Computed values

## MgCl2(10-14), reaction Mg(NMe2)2* → Mg vacancy + Mg(NMe2)2(g) at a top Mg atom (originally bonded to 5 Cl), 1.56 nm² cell
RPBE//r2SCAN+rVV10 results
remark: not checked against measurements
energy required for desorption of the etch product: 2.25 eV

## anatase TiO2 with 1 Zn for Ti and 2 F for O in 8 formula units, lowest arrangement found, stress-free, space group P-42m
r2SCAN+rVV10 results
remark: not checked against measurements
O-projected weight of the valence band edge: 0.86
Zn-projected weight of the valence band edge: 0.08
Ti-projected weight of the valence band edge: 0.05
normalized projection of the CBM onto Ti atoms: 0.98

## a shorted capacitor of wurtzite AlN (0001) between NiSi2(110) electrodes, 8 cation planes thick, fluorite-type NiSi2 strained to fit the film, abrupt single-domain model, at the interface that the polarization points toward
r2SCAN+rVV10 results
remark: not checked against measurements; an electrode reconstructed
interface distance d from the film's terminal cations to the electrode's first atomic layer: 2.41 Å
interface-plane rumpling on the electrode side: 0.14 Å
Bader charge per unit area of the electrode half nearer the interface: -5.75 e/nm²
⟨q_Bader⟩ of the film's outermost N atoms: -2.39 e
largest outward offset of the film's N from its terminal cation layer: -0.54 Å

## the gas-phase ion-pair formation e⁻ + Ir(allyl) → Ir⁻ + allyl⁺ + e⁻
r2SCAN-D4//ωB97X-D3(BJ) results
remark: not checked against measurements; includes a large, rough spin-orbit shift
thermochemical reaction threshold ΔE(0 K): 9.79 eV

## 4H-SiC in P63mc, P on C's site next to interstitial N, 4H polytype, charge 0, on the C site with 4 Si at 1.88 to 1.90 Å, atom: Si with 3 C at 1.87 to 2.05 Å, 1 N at 2.06 Å and 1 P at 2.14 Å, 2.1 Å from the defect
r2SCAN ΔSCF results
remark: such values missed their lab check; the frozen core may make Si's shifts 10 to 20% too large
ΔE_B(Si 2p) relative to the same site in the perfect lattice: -0.01 eV
ΔE_B(Si 2p) relative to the perfect-crystal Si site average: -0.03 eV
initial-state contribution to the Si 2p core-level shift relative to the same site in the perfect crystal: 0.14 eV
screening contribution to the Si 2p binding-energy shift with respect to the corresponding site in the pristine crystal: -0.15 eV

## monoclinic gallium(III) oxide, Pt replacing Ga, ground-state configuration in each charge state
HSE06 results
remark: not checked against measurements
Ω_rel for q = -1 with E_F at the valence-band maximum: 9.3 Å^3
relaxation volume in charge state -1 with the Fermi level at the conduction band minimum: 1.9 Å^3
∂E^f/∂ε_biax, (001) plane, tensile ε > 0, q = -1, E_F = VBM: -166 meV/%
dE_f/dε (uniaxial stress ∥ [100], tensile ε > 0, q = -1, E_F = E_VBM): 6 meV/%

## gas-phase reaction AlBr3(C2H4) → AlBr3 + C2H4
a collision-limit estimate on PBE0-D3(BJ) results
remark: not checked against measurements
upper-limit estimate of log10(k_∞ / s⁻¹) at T = 200 °C: 11.0
upper-limit estimate of log10(k_∞ / s⁻¹) at T = 300 °C: 12.0
upper-limit estimate of log10(k_∞ / s⁻¹) at T = 400 °C: 12.7

## gas-phase reaction Ru(mmp)3 → Ru(mmp)2 + mmp, mmp: 1-methoxy-2-methyl-2-propoxo
PBE0-D3(BJ) results
shortest Ru-O distance to the leaving group in the reactant geometry: 2.007 Å
longest Ru-O bond length to the leaving ligand in the reactant: 2.219 Å
total Wiberg-Mayer bond order to the dissociating ligand: 0.76
q_Bader(LG), reactant (LG = leaving group): -0.58 e
unrelaxed electronic dissociation energy: 437 kJ mol⁻¹

## B-substituted wurtzite GaN (2.08% cation-site substitution), σ = 0, single SQS configuration, Ga47BN48
r2SCAN+rVV10 results
mean in-plane Born effective charge of Ga (plane normal to c): 2.63 e
mean Born effective charge of gallium parallel to the c axis: 2.76 e
mean in-plane Born effective charge of B (plane normal to c): 2.40 e
mean Born effective charge of boron parallel to the c axis: 2.43 e
mean in-plane Born effective charge of N (plane normal to c): -2.63 e
mean Born effective charge of nitrogen parallel to the c axis: -2.76 e

## D022 Al3Hf(112) with one adsorbed O atom per cell, surface unit cell of area 116 Å²
PBEsol + SOC + Boltzmann transport results
remark: the same calculation in r2SCAN missed its lab check on pure metals
degree of diffuse electron scattering, 1 - p (0 when purely specular): 0.820
resistivity increase due to surface scattering times film thickness, per surface, for thick films, averaged over the direction of current flow: 21.93 μΩ cm nm
dρ/d(1/t) per surface in the thick-film limit, J ∥ [11-1]: 25.25 μΩ cm nm
dρ/d(1/t) per surface in the thick-film limit, J ∥ [1-10]: 18.61 μΩ cm nm
diffuse-scattering cross-section of a single defect: 11.8 Å²
ρt (defective) − ρt (clean), scaled to an areal defect density of 1 nm⁻²: 3.16 μΩ cm nm

## amorphous indium gallium oxide (1:1 In:Ga) with one O replaced by N, on a fourfold-coordinated O site with Ga (1.98, 2.04 Å) and In (2.16, 2.54 Å) neighbors in the defect-free host
DD-PBE0 results
remark: a learned potential made the glass; not checked against measurements, and a related check on crystals missed; a single hole may be bound too weakly; one site in one model
(0/+1) defect level below the bottom of the conduction band: 0.90 eV
(−1/0) defect level below the bottom of the conduction band: 1.53 eV
(0/+1) defect level above the top of the valence band: 2.59 eV
(−1/0) defect level above the top of the valence band: 1.95 eV

## polar orthorhombic (Pca21) ZrO2 with Mo on 12.5% of the cation sites and compensating vacancies on 6.25% of the cation sites, stress-free, one quasi-random Zr26Mo4O64 cell, single domain, axis 1 the long one and 3 along the polarization as counted from fluorite
PBEsol results
remark: not checked against measurements
elastic constant C44: 58 GPa
elastic constant C55: 35 GPa
elastic constant C66: 72 GPa